Computed values

As measured, InSbO4 (monoclinic) has a density of 6.89 g/cm³. When InSbO4 [I41md] is calculated with DFT (r2SCAN), the density is 6.77 g/cm3, the E$_{compound}$ − E$_{competing}$ phases is 38 meV per atom and the E$_{coh}$ per atom is 4.37 eV per atom.

When AgC$_{4}$N$_{3}$ [Ima2] is calculated with hybrid DFT (HSE06), the calculated minimum direct energy gap is 4.72 eV.

When Sc$_{3}$Mo$_{8}$N$_{16}$ [P2/m] is calculated with DFT (r2SCAN), the modulus of rigidity (G) is 164 GPa and the elastic modulus is 407 GPa.

We ran r2SCAN+rVV10 on K4LiMg2GaAs4 [I-42m] and found that its calculated energy gap is 1.61 eV.

When Sr$_{3}$LaAl$_{8}$ [R3m] is calculated with DFT (r2SCAN), the density is 3.69 g/cm3, the E$_{compound}$ − E$_{competing}$ phases is 14 meV per atom, the E$_{coh}$ per atom is 3.52 eV per atom and the density of states at the Fermi energy is 0.40 per eV per atom.

When AgBiF$_{4}$(112) [I4$_{1}$/amd] is calculated with DFT (r2SCAN), the surface energy σ is 0.33 J/m².

We ran r2SCAN+rVV10 on K$_{16}$Mg$_{15}$AlTe$_{16}$SCl$_{15}$ [P1] (no spin) and found that its heat of formation is -1.61 eV per atom.

We ran r2SCAN+rVV10 on Na$_{3}$Ba$_{4}$AgTe$_{3}$SeF$_{4}$(10$\bar{1}$) [Cm] and found that its surface energy σ is 0.48 J/m².